DFT results

Crystal	Space group	System	Functional	K0 [GPa]
Au4Ag2Bi3	C2/m	on the lattice of Au4Ag2In3	GGA-PBEsol	170
Pt3Nb	Pm-3m, cubic	fixed NbIr3 cell	GGA-PBEsol	360